Formula & Space group & System & Method & Result \\
\hline
LiCuTa2S4 & P21/m & - & r2SCAN & net magnetic moment μ 0.00 μB/atom \\
FO$_7$SbZn$_5$ & P2$_1$3 & - & HSE06 & mean atomic volume 11.4 Å³ per atom \\
Al$_9$BaCsMg$_7$N$_{16}$Sr$_2$ & P1 & - & r2SCAN & mean atomic volume 12.6 Å³ per atom \\
Pt$_5$RhY$_2$ & P$\bar{3}$m1 & - & r2SCAN & calculated density 15.31 g/cm^3; energy relative to the most stable decomposition products 22 meV per atom; cohesive energy per atom 6.23 eV/atom; DOS at E$_F$ 0.76 per eV per atom \\
Ga$_2$NiPt$_4$ & Ibam & - & r2SCAN & energy relative to the most stable decomposition products 77 meV per atom; DOS at E$_F$ 0.42 per eV per atom \\
Ca8Pa7TeF48 & Fm-3m & - & PBEsol & calculated density 3.57 g/cm^3; energy relative to the most stable decomposition products 118 meV per atom \\
ε-Fe2N-type CV$_2$ & - & - & r2SCAN & B$_0$ 263 GPa \\
Cd5O2(PO4)2 & P21/c & (001) surface & r2SCAN+rVV10 & ionization potential (IP) 6.24 eV \\
CsLa$_3$Pd$_2$Te$_3$ & P$\bar{3}$m1 & - & r2SCAN+rVV10 & mean atomic volume 33.7 Å³ per atom \\
AsTc$_3$ & C2/m & - & PBEsol & shear modulus 139 GPa; Young's modulus 358 GPa \\
Ba$_8$CuK$_7$Nb$_8$S$_{32}$ & P1 & - & HSEsol & calculated density 3.35 g/cm^3; energy relative to the most stable decomposition products 10 meV per atom \\
Ba$_2$HfO$_3$SnZn & P4/nmm & - & r2SCAN & B$_0$ 87 GPa \\
Al$_2$C & P6$_3$/mmc & - & derived from HSE06, and from the study of doping limits (r2SCAN, against HSE06's band edges) & Fermi energy range ΔE$_F$ between the two doping limits 1.79 eV \\
Mn3Fe9Co & P1 & - & r2SCAN & enthalpy of formation 0.05 eV/atom \\
AgAsBrY & P$\bar{3}$m1 & - & r2SCAN+rVV10 & calculated density 5.76 g/cm^3; cohesive energy per atom 4.26 eV/atom \\
CdInSbTe & R3m & interstitial H atom & the study of a defect (r2SCAN, against HSE06's band edges) & formation energy of the defect with the Fermi level at mid-gap, under growth conditions that favour it 1.34 eV \\